Relaxed structures from a DFT study of a Si vacancy near the interface of SiO2 on Si(111)

They can include metastable forms and reference structures, such as a clean host or a free molecule. Learned potentials proposed many of the starting structures, and made any amorphous part.

A periodic cell (H6O85Si181, charge +1, net moment 1 μB), relaxed in r2SCAN:
272
Lattice="11.5491 0 0 0 13.3358 0 -0.2515 0.7446 30.4363" pbc="T T T"
Si 9.539 3.632 0.583
Si 9.578 10.274 0.638
Si 7.605 0.195 0.656
Si 11.439 0.294 0.67
Si 1.952 3.465 0.737
Si 0.016 6.909 0.72
Si 3.745 6.943 0.725
Si 1.843 10.284 0.708
Si 5.584 10.346 0.65
Si 3.774 0.4 0.774
Si 5.669 3.605 0.812
Si 7.603 6.861 0.827
Si 7.576 9.181 1.312
Si 7.638 2.463 1.389
Si 11.459 2.512 1.438
Si 1.843 12.528 1.424
Si 1.886 5.731 1.474
Si 9.596 5.821 1.483
Si 11.477 9.147 1.469
Si 3.743 9.163 1.507
Si 5.661 12.525 1.498
Si 9.545 12.478 1.464
Si 5.65 5.824 1.571
Si 3.814 2.51 1.749
Si 7.61 9.168 3.729
Si 7.643 2.474 3.782
Si 11.473 2.497 3.816
Si 1.871 5.781 3.841
Si 9.581 5.813 3.839
Si 11.47 9.148 3.826
Si 1.845 12.505 3.803
Si 9.55 12.484 3.821
Si 5.682 5.827 3.905
Si 3.769 9.159 3.856
Si 5.686 12.5 3.854
Si 3.792 2.493 4.04
Si 9.554 1.371 4.604
Si 7.638 4.7 4.597
Si 11.487 4.701 4.639
Si 1.843 8.022 4.604
Si 5.709 8.066 4.619
Si 9.526 8.053 4.589
Si 3.756 11.388 4.629
Si 7.619 11.369 4.593
Si 11.475 11.377 4.604
Si 1.825 1.368 4.659
Si 5.741 1.369 4.673
Si 3.776 4.726 4.726
Si 1.838 1.363 7.019
Si 5.734 1.365 7.02
Si 9.559 1.369 6.969
Si -0.058 4.706 6.99
Si 7.644 4.707 6.962
Si 1.851 8.03 6.964
Si 9.541 8.049 6.968
Si 5.712 8.059 6.98
Si 3.771 11.382 6.992
Si 7.633 11.368 6.963
Si 11.475 11.375 6.967
Si 3.786 4.717 7.057
Si 9.562 3.593 7.75
Si 7.65 0.246 7.78
Si 11.461 0.248 7.791
Si 3.784 0.267 7.791
Si 1.852 3.592 7.795
Si 5.732 3.596 7.777
Si 3.782 6.949 7.778
Si 7.622 6.929 7.769
Si 11.471 6.932 7.76
Si 1.84 10.252 7.75
Si 5.705 10.277 7.77
Si 9.553 10.269 7.774
Si 7.651 0.252 10.138
Si 1.866 3.596 10.146
Si 5.75 3.594 10.128
Si 9.576 3.595 10.101
Si -0.067 6.928 10.127
Si 3.786 6.939 10.129
Si 7.621 6.932 10.14
Si 1.838 10.242 10.106
Si 5.713 10.274 10.13
Si 9.56 10.274 10.148
Si 3.792 0.267 10.161
Si -0.082 13.58 10.154
Si -0.068 2.477 10.907
Si 3.812 2.516 10.907
Si 7.679 2.479 10.91
Si 1.867 5.821 10.922
Si 5.692 5.804 10.925
Si 9.55 5.812 10.89
Si -0.082 9.137 10.941
Si 3.774 9.164 10.888
Si 7.636 9.162 10.924
Si 1.853 12.457 10.893
Si 5.725 12.488 10.939
Si 9.543 12.489 10.991
Si 9.526 5.807 13.245
Si 3.771 9.164 13.231
Si 1.858 12.429 13.241
Si -0.037 2.467 13.26
Si 3.849 2.54 13.259
Si 7.716 2.486 13.272
Si 1.869 5.823 13.291
Si 5.676 5.793 13.296
Si -0.091 9.118 13.314
Si 7.643 9.156 13.286
Si 5.738 12.484 13.304
Si 9.529 12.503 13.377
Si 1.934 1.347 13.881
Si 5.774 1.409 13.999
Si -0.086 4.702 13.987
Si 7.613 4.697 14.016
Si 5.688 8.042 13.963
Si 3.803 11.367 14.049
Si 1.876 8.045 14.07
Si 9.517 7.987 14.109
Si -0.097 11.35 14.068
Si 9.624 1.412 14.194
Si 3.751 4.725 14.218
Si 7.614 11.347 14.194
Si 2.033 1.246 16.176
Si 5.936 1.624 16.308
Si 0.102 4.818 16.308
Si 5.673 7.996 16.276
Si 1.891 8.088 16.428
Si 11.392 11.22 16.414
Si 3.846 11.404 16.399
Si 9.378 7.744 16.471
Si 9.773 1.375 16.618
Si 7.594 11.337 16.608
Si 3.869 4.78 16.695
Si 1.879 3.442 16.993
Si 6.103 3.994 17.062
Si 7.266 6.463 17.087
Si 1.855 10.324 17.124
Si 0.156 13.446 17.083
Si 4.034 13.695 17.058
Si -0.039 6.985 17.202
Si 7.695 13.683 17.201
Si 9.451 10.013 17.29
Si 5.624 10.132 17.305
Si 3.817 7.083 17.359
Si 10.639 3.33 17.756
O 0.788 2.91 18.467
H 3.971 13.706 18.539
O 6.407 3.881 18.692
O 6.963 6.427 18.73
O 0.531 13.604 18.712
O 7.383 0.498 18.808
O 1.715 10.39 18.755
O 5.299 9.839 18.917
O 9.531 9.808 18.932
O 4.13 7.458 18.961
O 9.917 3.925 19.071
Si 1 1.58 19.518
Si 0.226 6.893 19.536
Si 6.673 5.137 19.7
H 1.292 5.91 19.856
Si 4.564 8.742 19.894
O 7.997 11.602 20.01
O 2.499 1.476 20.077
O 10.345 6.341 20.148
O 0.662 8.359 20.12
Si 1.665 9.645 20.18
Si 7.965 13.204 20.163
Si 8.908 10.307 20.342
Si 9.639 4.891 20.368
O 9.444 13.783 20.412
O 8.038 4.934 20.539
O 3.187 9.264 20.562
O 0.02 1.854 20.746
O 5.372 5.246 20.669
O 8.007 9.187 21.065
O 5.548 8.462 21.165
O 1.145 10.731 21.249
O 10.079 10.685 21.361
O 7.074 13.644 21.395
Si 10.524 0.878 21.521
O 4.704 1.407 21.456
Si 3.116 1.617 21.584
O 10.245 4.259 21.699
Si -0.146 11.284 22.034
O 11.294 12.897 22.02
O 2.733 3.103 22.103
Si 6.735 9.138 22.068
Si 5.186 5.456 22.279
Si 5.915 0.82 22.353
O 1.363 6.787 22.566
O 6.358 10.627 22.578
O 9.923 1.82 22.695
O 6.616 6.088 22.664
O 3.908 6.376 22.706
O 2.517 13.878 22.655
H 0.582 7.196 22.946
Si 10.464 3.336 22.996
O 5.114 4.074 23.111
O 5.415 12.923 23.241
O 6.528 1.929 23.337
O 0.463 3.245 23.332
O 7.106 8.388 23.472
Si 2.033 3.39 23.55
Si 2.535 6.337 23.6
O -0.053 10.792 23.552
Si 6.004 11.556 23.852
Si 7.004 6.867 24.014
Si 5.999 3.208 24.149
O 2.398 4.823 24.129
Si 2.277 0.692 24.278
O 9.794 4.024 24.272
O 2.5 2.259 24.601
O 8.394 6.292 24.639
O 0.758 13.637 24.616
O 7.276 3.971 24.741
O 4.815 10.948 24.756
O 7.284 11.83 24.821
H 9.877 13.099 24.849
O 2.278 10.8 24.889
O 5.763 6.584 25.036
O 2.365 7.191 24.974
Si 0.688 10.559 24.959
Si 8.635 4.742 25.111
O 3.315 13.162 25.153
O 0.52 9.008 25.316
O 5.076 2.799 25.401
Si 3.531 11.596 25.5
Si 11.131 13.093 25.598
O 0.04 11.585 26.027
Si 1.45 7.935 26.087
Si 7.519 12.007 26.422
Si 5.716 6.274 26.634
O 9.001 4.66 26.678
O 7.521 13.569 26.831
O 10.968 0.679 26.902
O 8.917 11.299 26.851
Si 5.116 3.252 26.953
O 5.825 4.711 27.017
O 0.336 7.114 26.958
O 7.01 7.075 27.131
O 3.74 11.453 27.103
O 2.453 8.596 27.174
O 6.341 11.284 27.23
O 4.341 6.793 27.269
O 3.65 3.339 27.596
O 5.938 2.15 27.784
O 10.932 3.19 27.793
O 10.615 9.38 27.768
O 1.571 1.806 27.892
O 8.513 2.391 27.883
Si 9.41 3.719 27.932
Si 7.314 1.342 27.989
Si -0.028 1.693 28.019
Si 3.747 8.092 28.008
O 4.876 9.241 27.986
Si 4.989 10.851 27.959
O 9.447 7.063 28.065
Si 10.891 7.79 28.058
Si 9.297 10.289 28.061
O 8.054 9.258 28.25
Si 7.952 7.646 28.278
Si 2.692 2.652 28.69
O 9.229 4.46 29.361
O 9.469 11.134 29.426
O 11.095 1.097 29.46
O -0.01 7.621 29.521
O 3.373 7.708 29.519
O 5.023 11.369 29.482
O 7.31 14.013 29.458
O 3.506 1.583 29.609
O 1.985 3.826 29.577
O 7.264 7.219 29.66
H 1.61 10.985 29.651
H 5.251 4.368 29.767

A periodic cell (H6O85Si181, charge +2), relaxed in r2SCAN:
272
Lattice="11.5491 0 0 0 13.3358 0 -0.2515 0.7446 30.4363" pbc="T T T"
Si 7.565 0.192 0.641
Si 9.528 3.626 0.597
Si 9.57 10.263 0.635
Si 11.422 0.288 0.667
Si 1.94 3.46 0.739
Si 0.007 6.896 0.707
Si 3.736 6.93 0.701
Si 1.827 10.274 0.713
Si 5.572 10.335 0.665
Si 3.756 0.397 0.768
Si 5.653 3.594 0.812
Si 7.598 6.844 0.8
Si 7.566 9.166 1.308
Si 7.622 2.454 1.392
Si 11.446 2.505 1.445
Si 1.825 12.522 1.42
Si 9.517 12.476 1.442
Si 1.877 5.726 1.472
Si 9.586 5.816 1.486
Si 3.725 9.145 1.509
Si 11.465 9.132 1.473
Si 5.636 12.517 1.507
Si 5.641 5.817 1.554
Si 3.799 2.501 1.753
Si 7.588 9.16 3.732
Si 7.619 2.467 3.786
Si 11.449 2.491 3.823
Si 1.848 5.775 3.845
Si 9.557 5.81 3.843
Si 11.446 9.137 3.834
Si 1.821 12.499 3.801
Si 9.521 12.483 3.808
Si 5.662 5.821 3.895
Si 3.74 9.141 3.865
Si 5.659 12.495 3.861
Si 3.768 2.487 4.045
Si 9.528 1.367 4.611
Si 7.614 4.695 4.598
Si 11.461 4.697 4.648
Si 1.812 8.007 4.631
Si 9.5 8.046 4.6
Si 5.686 8.055 4.624
Si 3.729 11.377 4.627
Si 7.596 11.367 4.596
Si 11.446 11.373 4.595
Si 1.801 1.361 4.662
Si 5.718 1.364 4.68
Si 3.756 4.722 4.726
Si 1.808 1.358 7.021
Si 5.704 1.363 7.029
Si 9.526 1.371 6.982
Si 7.612 4.704 6.967
Si 11.453 4.7 7.004
Si 1.806 8.01 7.002
Si 5.681 8.046 6.99
Si 9.505 8.043 6.983
Si 3.74 11.373 6.99
Si 7.605 11.374 6.973
Si 11.442 11.373 6.961
Si 3.756 4.712 7.062
Si 1.805 10.246 7.746
Si 11.429 0.245 7.794
Si 3.753 0.26 7.789
Si 7.619 0.255 7.805
Si 1.819 3.587 7.798
Si 5.702 3.594 7.786
Si 9.523 3.594 7.774
Si 3.752 6.937 7.802
Si 7.59 6.92 7.791
Si 11.411 6.914 7.808
Si 5.677 10.269 7.764
Si 9.524 10.268 7.776
Si 5.713 3.594 10.14
Si 9.524 3.598 10.137
Si 1.802 10.239 10.098
Si 5.685 10.266 10.122
Si 3.757 0.26 10.157
Si 7.614 0.27 10.174
Si 1.824 3.591 10.15
Si 3.748 6.926 10.16
Si 7.58 6.921 10.171
Si 11.393 6.901 10.196
Si 9.53 10.279 10.15
Si 11.431 13.583 10.158
Si 3.775 2.51 10.904
Si 11.439 2.479 10.92
Si 1.81 5.816 10.928
Si 11.434 9.134 10.941
Si 3.739 9.164 10.876
Si 7.61 9.162 10.923
Si 1.817 12.453 10.887
Si 5.69 12.477 10.929
Si 7.631 2.503 10.977
Si 5.66 5.792 10.968
Si 9.449 5.777 11.029
Si 9.509 12.494 10.999
Si 3.731 9.169 13.214
Si 1.821 12.428 13.233
Si -0.083 2.471 13.273
Si 3.807 2.529 13.253
Si 1.777 5.826 13.286
Si 11.436 9.125 13.309
Si 7.623 9.176 13.287
Si 5.698 12.457 13.286
Si 7.647 2.522 13.361
Si 9.361 5.737 13.449
Si 5.623 5.77 13.35
Si 9.495 12.52 13.383
Si 1.891 1.344 13.874
Si 5.662 8.053 13.913
Si 5.721 1.363 13.992
Si 11.391 4.697 14.032
Si 3.761 11.363 14.045
Si 1.849 8.043 14.069
Si 9.496 7.997 14.102
Si 11.418 11.36 14.067
Si 9.581 1.427 14.218
Si 3.658 4.727 14.186
Si 7.588 11.362 14.201
Si 7.383 4.636 14.46
Si 2.023 1.275 16.163
Si 5.623 8.127 16.217
Si 5.873 1.492 16.304
Si 0.126 4.823 16.337
Si 1.936 8.084 16.429
Si -0.107 11.282 16.412
Si 3.807 11.41 16.395
Si 9.591 7.952 16.464
Si 9.774 1.394 16.637
Si 3.897 4.789 16.626
Si 7.607 11.377 16.619
Si 6.077 3.837 16.77
Si 1.919 3.461 16.998
Si 0.168 13.489 17.101
Si 3.969 13.662 17.084
Si 7.476 7.189 17.171
Si 1.86 10.31 17.15
Si 7.705 13.701 17.244
Si 0.043 6.982 17.259
Si 5.62 10.227 17.321
Si 9.521 10.168 17.324
Si 3.876 7.083 17.362
Si 10.698 3.318 17.787
O 6.612 4.109 18.317
O 0.851 2.907 18.474
O 7.072 6.615 18.631
H 3.918 13.665 18.563
O 0.545 13.618 18.726
O 7.404 0.53 18.849
O 1.712 10.377 18.776
O 5.325 9.858 18.914
O 9.581 9.871 18.946
O 4.186 7.465 18.953
O 10.014 3.885 19.125
Si 1.041 1.582 19.54
Si 6.758 5.237 19.493
Si 0.315 6.876 19.591
H 1.409 5.91 19.849
Si 4.605 8.752 19.897
O 8.039 11.637 20.032
O 2.536 1.447 20.091
O 10.454 6.298 20.204
O 0.713 8.348 20.168
Si 1.701 9.645 20.211
Si 8.003 13.239 20.204
Si 9.68 4.879 20.38
O 8.08 5.007 20.363
Si 8.948 10.343 20.366
O 9.479 13.828 20.445
O 5.472 5.276 20.491
O 3.23 9.268 20.562
O 0.062 1.884 20.76
O 8.044 9.201 21.05
O 5.602 8.452 21.143
O 1.19 10.722 21.284
O 10.119 10.7 21.384
O 7.123 13.658 21.445
Si 10.583 0.893 21.545
O 4.735 1.359 21.457
Si 3.15 1.579 21.603
O 10.085 4.242 21.774
O 11.363 12.903 21.992
O 2.782 3.065 22.116
Si 5.271 5.446 22.13
Si 6.781 9.122 22.069
Si -0.102 11.293 22.057
Si 5.926 0.781 22.387
O 1.43 6.692 22.522
O 6.679 6.089 22.574
O 3.978 6.338 22.6
O 6.383 10.594 22.594
O 2.538 13.849 22.671
O 10.03 1.8 22.763
O 5.231 4.034 22.909
H 0.651 7.088 22.922
Si 10.486 3.345 23.048
O 5.412 12.863 23.228
O 0.506 3.421 23.266
O 6.497 1.864 23.417
Si 2.073 3.398 23.55
O 7.157 8.353 23.455
Si 2.632 6.303 23.554
O -0.037 10.815 23.575
Si 6.017 11.519 23.871
Si 7.045 6.82 23.965
Si 5.994 3.23 24.09
O 2.559 4.798 24.126
Si 2.269 0.667 24.29
O 9.836 3.953 24.371
O 2.429 2.24 24.61
O 8.431 6.244 24.597
O 0.755 13.586 24.613
O 7.285 3.955 24.697
O 4.827 10.923 24.778
O 7.294 11.809 24.833
O 2.408 7.185 24.91
O 2.293 10.801 24.903
H 9.878 13.052 24.866
O 5.802 6.524 24.984
Si 0.706 10.548 24.978
Si 8.64 4.708 25.125
O 3.328 13.161 25.164
O 4.979 2.964 25.311
O 0.55 8.985 25.285
Si 3.547 11.592 25.516
Si 11.132 13.059 25.615
Si 1.49 7.912 26.045
O 0.054 11.557 26.059
Si 7.542 11.989 26.434
Si 5.748 6.268 26.598
O 8.942 4.646 26.703
O 8.938 11.273 26.849
O 7.571 13.551 26.836
O 10.977 0.669 26.901
Si 5.093 3.285 26.896
O 0.379 7.1 26.935
O 5.852 4.715 27.022
O 7.035 7.088 27.086
O 2.489 8.583 27.13
O 3.756 11.455 27.117
O 4.373 6.801 27.22
O 6.36 11.286 27.255
O 5.919 2.114 27.623
O 3.651 3.358 27.595
O 10.903 3.182 27.782
O 10.644 9.361 27.756
O 1.565 1.827 27.885
O 8.481 2.39 27.946
Si 7.283 1.336 27.964
Si -0.033 1.696 28.014
Si 9.385 3.712 27.953
O 9.473 7.045 28.021
Si 10.92 7.769 28.032
Si 3.771 8.083 27.984
O 4.894 9.237 27.992
Si 5.002 10.847 27.973
Si 9.325 10.267 28.058
Si 7.979 7.627 28.251
O 8.082 9.239 28.252
Si 2.691 2.665 28.685
O 9.232 4.467 29.377
O 9.49 11.112 29.426
O 7.195 14.03 29.444
O 11.096 1.102 29.458
O -0.008 7.596 29.51
O 3.381 7.684 29.491
O 5.018 11.358 29.497
O 3.502 1.592 29.606
O 1.98 3.833 29.58
O 7.288 7.191 29.633
H 1.591 10.971 29.656
H 5.236 4.342 29.767

A periodic cell (H6O85Si181, charge +4), relaxed in r2SCAN:
272
Lattice="11.5491 0 0 0 13.3358 0 -0.2515 0.7446 30.4363" pbc="T T T"
Si 9.523 3.635 0.542
Si 7.564 0.207 0.598
Si 9.571 10.262 0.631
Si 11.406 0.298 0.651
Si 3.748 0.408 0.73
Si 1.942 3.453 0.688
Si 0.021 6.897 0.689
Si 3.734 6.936 0.678
Si 1.83 10.286 0.686
Si 5.574 10.345 0.672
Si 5.663 3.614 0.775
Si 7.606 6.851 0.792
Si 7.588 9.18 1.342
Si 7.644 2.471 1.384
Si 11.461 2.523 1.438
Si 1.836 12.538 1.417
Si 9.524 12.486 1.449
Si 1.907 5.723 1.486
Si 9.618 5.821 1.482
Si 11.493 9.143 1.48
Si 3.738 9.159 1.51
Si 5.657 12.544 1.51
Si 5.66 5.832 1.559
Si 3.832 2.522 1.732
Si 7.594 9.185 3.747
Si 7.62 2.493 3.77
Si 11.448 2.518 3.811
Si 1.849 5.792 3.846
Si 9.561 5.829 3.833
Si 11.453 9.158 3.829
Si 1.821 12.523 3.788
Si 9.515 12.508 3.803
Si 5.662 5.846 3.891
Si 3.743 9.163 3.855
Si 5.66 12.523 3.855
Si 3.764 2.512 4.02
Si 9.538 1.396 4.617
Si 7.627 4.722 4.605
Si 1.831 8.033 4.637
Si 5.698 8.085 4.637
Si 9.518 8.07 4.612
Si 3.74 11.406 4.63
Si 7.605 11.4 4.619
Si 11.457 11.402 4.598
Si 1.81 1.387 4.665
Si 5.732 1.396 4.684
Si 3.772 4.747 4.738
Si 11.473 4.721 4.663
Si 1.808 1.393 7.021
Si 5.701 1.402 7.03
Si 9.524 1.406 6.983
Si 7.613 4.739 6.968
Si 11.453 4.734 7.016
Si 1.82 8.048 6.996
Si 5.687 8.083 6.995
Si 9.516 8.075 6.985
Si 3.742 11.41 6.987
Si 7.604 11.42 6.991
Si 11.442 11.41 6.955
Si 3.759 4.743 7.068
Si 1.812 10.288 7.743
Si 3.758 0.298 7.799
Si 7.622 0.308 7.835
Si 11.434 0.282 7.799
Si 1.827 3.622 7.81
Si 5.712 3.631 7.802
Si 9.524 3.627 7.785
Si 3.766 6.975 7.807
Si 7.603 6.959 7.794
Si 11.438 6.96 7.807
Si 5.682 10.311 7.775
Si 9.532 10.305 7.777
Si 9.516 3.641 10.144
Si 1.801 10.291 10.088
Si 5.683 10.315 10.128
Si 9.529 10.319 10.141
Si 3.754 0.304 10.167
Si 7.607 0.344 10.213
Si 11.426 0.287 10.159
Si 1.823 3.632 10.16
Si 5.713 3.642 10.154
Si 3.763 6.969 10.161
Si 7.594 6.97 10.165
Si 11.433 6.962 10.181
Si 11.432 2.521 10.915
Si 3.777 2.554 10.915
Si 1.834 5.857 10.938
Si 3.735 9.212 10.865
Si 7.611 9.211 10.921
Si 11.444 9.195 10.942
Si 1.814 12.499 10.895
Si 5.689 12.527 10.947
Si 5.68 5.841 10.969
Si 9.499 5.843 10.97
Si 9.504 12.53 10.989
Si 7.622 2.585 11.051
Si 3.713 9.231 13.194
Si 1.805 12.486 13.242
Si -0.107 2.521 13.263
Si 3.784 2.581 13.266
Si 1.834 5.868 13.3
Si 5.672 5.861 13.343
Si 9.479 5.854 13.345
Si -0.099 9.205 13.307
Si 7.619 9.217 13.279
Si 5.695 12.519 13.306
Si 9.473 12.544 13.363
Si 7.627 2.677 13.474
Si 1.859 1.401 13.866
Si 5.633 8.132 13.902
Si 5.698 1.442 14.016
Si -0.102 4.739 14.032
Si 3.744 11.414 14.04
Si 1.847 8.094 14.065
Si 9.529 8.077 14.078
Si 11.407 11.428 14.095
Si 9.537 1.451 14.16
Si 3.735 4.772 14.192
Si 7.575 11.394 14.211
Si 7.561 4.947 14.458
Si 1.915 1.305 16.146
Si 5.675 8.044 16.196
Si 5.718 1.291 16.336
Si 0.034 4.779 16.369
Si 9.488 7.871 16.427
Si 1.881 8.065 16.422
Si 3.748 11.302 16.382
Si 9.574 1.34 16.542
Si 11.34 11.319 16.451
Si 3.698 4.8 16.646
Si 7.56 11.312 16.636
Si 7.448 6.599 16.725
Si 3.775 13.537 17.083
Si 0.079 13.576 17.131
Si 1.803 3.389 17.194
Si -0.028 6.962 17.218
Si 1.766 10.296 17.155
Si 5.455 3.398 17.271
Si 3.872 7.098 17.337
Si 5.593 10.136 17.301
Si 9.46 10.069 17.327
Si 7.597 13.604 17.281
Si 10.017 3.465 17.413
O 6.997 6.119 18.246
O 6.274 3.708 18.623
H 3.763 13.613 18.561
O 0.532 13.769 18.701
O 1.491 2.976 18.763
O 1.651 10.351 18.779
O 7.399 0.543 18.881
O 4.218 7.446 18.92
O 9.556 9.793 18.949
O 5.29 9.852 18.905
O 9.874 3.826 18.972
Si 6.65 5.088 19.469
Si 0.257 6.84 19.546
Si 1.193 1.609 19.614
H 1.353 5.881 19.814
Si 4.586 8.735 19.885
O 8.101 11.648 19.971
O 10.384 6.224 20.107
O 0.648 8.306 20.145
Si 1.656 9.59 20.205
Si 8.049 13.238 20.217
O 2.55 1.068 20.277
Si 9.607 4.813 20.282
O 8.003 4.947 20.307
O 9.514 0.527 20.43
Si 8.956 10.333 20.362
O 5.423 5.354 20.49
O 3.185 9.196 20.524
O 0.124 1.923 20.766
O 5.582 8.468 21.138
O 8.013 9.249 21.08
O 1.191 10.658 21.303
O 10.131 10.699 21.372
Si 10.65 0.905 21.513
O 4.792 1.3 21.52
O 7.179 13.57 21.493
O 10.049 4.139 21.641
Si 3.199 1.41 21.719
O -0.131 12.897 21.942
Si -0.087 11.288 22.049
O 2.779 2.916 22.145
Si 5.265 5.495 22.131
Si 6.736 9.164 22.076
Si 6.018 0.785 22.432
O 1.426 6.694 22.521
O 6.683 6.122 22.57
O 3.983 6.388 22.608
O 6.293 10.627 22.6
O 10.098 1.775 22.765
O 5.229 4.066 22.881
H 0.635 7.064 22.922
O 2.652 13.732 22.858
Si 10.491 3.345 22.975
O 0.502 3.522 23.211
O 6.625 1.95 23.349
O 5.505 12.952 23.388
Si 2.058 3.376 23.532
Si 2.63 6.294 23.54
O 7.112 8.401 23.467
O -0.038 10.841 23.581
Si 6.014 11.527 23.916
Si 6.021 3.265 24.042
Si 7.038 6.862 23.958
O 2.603 4.774 24.07
O 9.798 3.993 24.261
Si 2.263 0.668 24.42
O 8.437 6.303 24.584
O 2.334 2.261 24.666
O 7.258 4.033 24.707
O 0.738 13.568 24.669
O 4.813 10.976 24.837
O 2.413 7.149 24.918
O 2.285 10.851 24.937
O 7.328 11.711 24.856
H 9.848 13.031 24.869
O 5.805 6.552 24.988
Si 0.704 10.558 24.979
Si 8.648 4.753 25.068
O 4.998 2.918 25.246
O 0.575 8.987 25.277
O 3.298 13.21 25.374
Si 3.531 11.62 25.59
Si 11.095 13.028 25.627
Si 1.509 7.908 26.031
O 0.017 11.528 26.077
Si 7.554 11.959 26.441
O 8.992 4.666 26.646
Si 5.753 6.242 26.586
Si 5.08 3.249 26.828
O 7.573 13.53 26.817
O 0.401 7.099 26.935
O 8.955 11.271 26.878
O 10.923 13.968 26.925
O 5.824 4.682 26.991
O 7.053 7.025 27.108
O 2.514 8.578 27.119
O 4.393 6.78 27.243
O 3.746 11.404 27.186
O 6.377 11.272 27.288
O 3.629 3.316 27.526
O 5.891 2.084 27.59
O 10.899 3.168 27.771
O 10.665 9.351 27.779
Si 7.275 1.337 27.911
O 1.54 1.784 27.893
O 8.45 2.417 27.885
Si 9.383 3.718 27.892
Si -0.061 1.675 27.996
O 9.499 7.029 28.045
Si 10.943 7.758 28.025
Si 3.785 8.069 27.976
O 4.922 9.209 28.049
Si 5.021 10.82 27.992
Si 9.339 10.247 28.06
Si 7.998 7.603 28.245
O 8.099 9.215 28.251
Si 2.683 2.645 28.63
O 9.227 4.461 29.337
O 7.211 0.72 29.415
O 9.497 11.091 29.438
O 11.063 1.109 29.46
O 1.996 3.825 29.545
O 0.025 7.585 29.51
O 3.36 7.669 29.485
O 5.049 11.355 29.517
O 3.508 1.6 29.582
O 7.31 7.186 29.643
H 1.589 10.986 29.632
H 5.253 4.361 29.73
